Calculated properties

Crystal & Case & Theory & Remark & Restoring force on the AlCl₂ group at t = 7.9 fs [eV/Å] & Restoring force on the AlCl₂ group at t = 15.9 fs [eV/Å] & Restoring force on the AlCl₂ group at t = 24.04 fs [eV/Å] & Restoring force on the AlCl₂ group at t = 32.35 fs [eV/Å] & Restoring force on the AlCl₂ group at t = 40.85 fs [eV/Å] & Restoring force on the AlCl₂ group at t = 51.08 fs [eV/Å] \\
\hline
restructured form of amorphous Al₂O₃ with OH, subsequently with OH swapped for Cl at 5.4/nm² & recoil ejection of AlCl2 from the surface, 23.68 eV of recoil energy imparted along the outward normal to the entire AlCl₂ moiety, attached via 2 Al–O bonds with its Al lying 1.77 Å beneath the topmost atom, 1.11 nm² simulation cell, 0 K, single run & r2SCAN molecular dynamics & a learned potential made the glass & 3.92 & 4.28 & 3.78 & 3.35 & 3.24 & 3.31 \\